{"compound": "Al2Ir", "space_group": "P4/mmm", "system": "neutral H interstitial, 24-atom cell, Ir-rich", "method": "SevenNet-0 (machine-learned potential)", "formation enthalpy [eV]": 0.15}
{"compound": "ordered Zr0.5Ti0.5Si", "space_group": "Pmc21", "system": "neutral Zr vacancy, 32-atom cell, from the pure elements", "method": "optB86b-vdW", "remark": "doubtful: it includes the strain energy of another functional's geometry", "formation enthalpy [eV]": 3.51}
{"compound": "TaWSSe3", "space_group": "P3m1", "system": "neutral W-on-Se antisite (site 1 of 3), 24-atom cell, from the pure elements", "method": "rev-vdW-DF2", "formation enthalpy [eV]": 4.97}
{"compound": "GaAlPAs", "space_group": "Pmm2", "system": "neutral As vacancy, 32-atom cell, from the pure elements", "method": "DFT (r2SCAN)", "formation enthalpy [eV]": 3.97}
{"compound": "SnGe2", "space_group": "P-3m1", "system": "neutral Sn vacancy, 24-atom cell, Ge-rich", "method": "DFT-LDA", "formation enthalpy [eV]": 2.72}
{"compound": "fluorite-type platinum dialuminide", "system": "neutral Al-on-Pt antisite, 24-atom cell, Al-rich", "method": "PW91", "remark": "doubtful: it includes the strain energy of another functional's geometry", "formation enthalpy [eV]": 0.16}
{"compound": "ZrMoS3Te", "space_group": "P3m1", "system": "neutral Zr-on-Mo antisite, 24-atom cell, from the pure elements", "method": "PET-OMAD-S (machine-learned potential)", "remark": "doubtful: it includes the strain energy of another functional's geometry", "formation enthalpy [eV]": -1.68}
{"compound": "WMoSe2Te2", "space_group": "P-6m2", "system": "neutral Te-on-W antisite, 24-atom cell, from the pure elements", "method": "PET-MAD-S 1.6 (machine-learned potential)", "remark": "doubtful: it includes the strain energy of another functional's geometry", "formation enthalpy [eV]": 4.52}
{"compound": "ReSTe", "space_group": "I-4m2", "system": "neutral S vacancy, 24-atom cell, from the pure elements", "method": "DFT (PBE)", "formation enthalpy [eV]": 3.56}
{"compound": "orthorhombic perovskite strontium hafnate", "space_group": "Pnma", "system": "neutral H interstitial, 40-atom cell, from the pure elements", "method": "SevenNet-0+D3(BJ) (machine-learned potential)", "formation enthalpy [eV]": 1.81}
{"compound": "LiCuIn2Te4", "space_group": "I-4", "system": "neutral Li-on-Cu antisite, under +2% of biaxial strain in the (001) plane, 32-atom cell, from the pure elements", "method": "PET-MAD-S 1.6 (machine-learned potential)", "formation enthalpy [eV]": -1.71}
{"compound": "ScN", "space_group": "I4/mmm", "system": "neutral N vacancy, under -3% of biaxial strain in the (001) plane, 32-atom cell, N-rich", "method": "PET-OMAD-S (machine-learned potential)", "formation enthalpy [eV]": 3.87}
{"compound": "BSbO4", "space_group": "I-4", "system": "neutral Sb vacancy, 24-atom cell, from the pure elements", "method": "PET-OMat-S+D3(BJ) (machine-learned potential)", "formation enthalpy [eV]": 10.53}
{"compound": "ScIn2GaN4", "space_group": "P3m1", "system": "neutral Ga-on-Sc antisite, 32-atom cell, from the pure elements", "method": "DFT (PBEsol)", "formation enthalpy [eV]": 2.53}
{"compound": "C15b Laves phase MgCu4Sn", "system": "neutral Sn vacancy, 24-atom cell, from the pure elements", "method": "DFT (PBE)", "remark": "doubtful: it includes the strain energy of another functional's geometry", "formation enthalpy [eV]": 1.73}
{"compound": "ZrNi4Zn", "space_group": "F-43m", "system": "neutral Zr vacancy, 24-atom cell, from the pure elements", "method": "DFT (PBEsol)", "formation enthalpy [eV]": 4.18}
{"compound": "ordered W0.5Mo0.5Se2", "space_group": "P-6m2", "system": "neutral W vacancy, 24-atom cell, from the pure elements", "method": "DFT-LDA", "remark": "doubtful: it includes the strain energy of another functional's geometry", "formation enthalpy [eV]": 4.86}
{"compound": "orthorhombic barium titanate", "system": "neutral Ba vacancy, 30-atom cell, from the pure elements", "method": "DFT (PBEsol)", "formation enthalpy [eV]": 9.15}
{"compound": "Sc2InAlN4", "space_group": "Pmm2", "system": "neutral N vacancy (site 1 of 4), 32-atom cell, from the pure elements", "method": "vdW-DF2", "remark": "doubtful: it includes the strain energy of another functional's geometry", "formation enthalpy [eV]": 2.88}
{"compound": "Mn6FeCu", "space_group": "Pm-3", "system": "neutral Cu vacancy, 32-atom cell, from the pure elements", "method": "SevenNet-l3i5 (machine-learned potential)", "formation enthalpy [eV]": 0.39}
{"compound": "Hf3W3C5", "space_group": "Cm", "system": "neutral W-on-Hf antisite (site 2 of 2), 33-atom cell, from the pure elements", "method": "DFT (PBE)", "remark": "doubtful: it includes the strain energy of another functional's geometry", "formation enthalpy [eV]": 2.42}
{"compound": "Ba2ZrSnO6", "space_group": "I4/m", "system": "neutral Cu interstitial, 30-atom cell, from the pure elements", "method": "DFT (PBE)", "remark": "doubtful", "formation enthalpy [eV]": 4.75}
{"compound": "γ-magnesium orthogermanate", "system": "neutral Ge vacancy, 28-atom cell, from the pure elements", "method": "MACE-MPA-0 (machine-learned potential)", "remark": "doubtful: the cell, or its vacuum, may be too small for this result", "formation enthalpy [eV]": 11.26}
{"compound": "TeSe", "space_group": "C2", "system": "neutral Te vacancy (site 2 of 2), 36-atom cell, Se-rich", "method": "DFT (PBE)", "remark": "doubtful", "formation enthalpy [eV]": 0.62}